{"formula": "PtBiSe (001) surface", "sg": "P2₁3", "case": "6.4 Å slab", "xc": "PET-MAD-S 1.6 (machine-learned potential)", "surface energy per unit area [J m⁻²]": 0.5}
{"formula": "BaSr₂O₃ (100) surface", "sg": "Immm", "case": "9.2 Å slab", "xc": "hybrid DFT (HSE06)", "surface energy per unit area [J m⁻²]": 1.1}
{"formula": "PdHg (001) surface", "sg": "P2₁3", "case": "5.2 Å slab", "xc": "hybrid DFT (HSE06)", "remark": "doubtful: it includes the strain energy of another functional's geometry", "surface energy per unit area [J m⁻²]": 0.7}
{"formula": "Sc₄HfN₅ (010) surface", "sg": "Immm", "case": "4.5 Å slab", "xc": "r2SCAN+SOC", "remark": "doubtful: it includes the strain energy of another functional's geometry", "surface energy per unit area [J m⁻²]": 1.5}
{"formula": "BaSI (010) surface", "sg": "C2/m", "case": "12.7 Å slab", "xc": "SOGGA", "remark": "doubtful: it includes the strain energy of another functional's geometry", "surface energy per unit area [J m⁻²]": 0.3}
{"formula": "ScMnGe (001) surface", "sg": "P4/nmm", "case": "6.7 Å slab", "xc": "optB86b-vdW", "remark": "doubtful: it includes the strain energy of another functional's geometry", "surface energy per unit area [J m⁻²]": 1.1}
{"formula": "Nb₂Au (100) surface", "sg": "P4/nmm", "case": "8.4 Å slab", "xc": "r2SCAN+rVV10", "surface energy per unit area [J m⁻²]": 2.5}
{"formula": "YPt₂Ga (101̄0) surface", "sg": "P6₃/mmc", "case": "11.3 Å slab", "xc": "SevenNet-l3i5 (machine-learned potential)", "surface energy per unit area [J m⁻²]": 1.5}